DFT results

compound  symmetry  method  plasma frequency [eV]  r.m.s. Fermi speed [×10⁵ m/s]  ρλ [×10⁻¹⁶ Ω m²]  minimum plasma energy ħω_p [eV]  maximum plasma frequency [eV]  resistivity–mean free path product along the best axis [×10⁻¹⁶ Ω m²]
orthorhombic hafnium diantimonide (HfSb2)  Pnnm  r²SCAN  1.59  3.86  83.3  1.20  1.89  62.9
tetragonal NiZrHf2  P4/mmm  r²SCAN  4.00  3.64  12.0  3.84  4.08  11.6
Ni6Cu2Ga  P42/mnm  r²SCAN  4.60  3.21  10.0  4.38  4.71  9.86
orthorhombic AuAg5La6  Cmmm  r²SCAN  4.40  5.29  14.2  4.18  4.58  13.0
monoclinic Ti3RhSr4O12  C2/m  r²SCAN  1.12  1.33  64.3  0.89  1.34  43.3
Y3ZrZn2  P4/mmm  r²SCAN  2.66  2.74  20.5  2.41  2.77  19.4
orthorhombic ScMnZnS4  Imma  r²SCAN  1.54  3.24  69.6  1.38  1.82  52.4
tetragonal GaInZr6  P4/mmm  r²SCAN  3.37  3.74  16.8  3.27  3.41  16.4
tetragonal Al5Pd4Ru  P4/mmm  r²SCAN  5.93  8.61  12.2  4.49  6.54  10.0
BaMgGa  Pnma  r²SCAN  2.83  3.11  21.3  2.48  3.14  16.8
orthorhombic Mn3MoV2B4  Amm2  r²SCAN  2.88  2.78  18.5  2.42  3.30  14.5
tetragonal Ta3Ca2Li2O10  I4/mmm  r²SCAN  2.53  4.33  42.9  0.19  3.09  29.0
orthorhombic Zn6Ni6Sr  Immm  r²SCAN  3.63  3.68  14.9  2.77  4.67  10.1
tetragonal Ga3Pt4YLa2  P-4m2  r²SCAN  3.86  4.62  15.9  2.35  4.42  11.9
Hf2Co3Ru  R-3m  r²SCAN  3.76  3.03  12.0  3.66  3.95  10.5
rhombohedral IrLa2Te  R-3m  r²SCAN+rVV10  3.69  5.14  19.1  3.58  3.89  16.2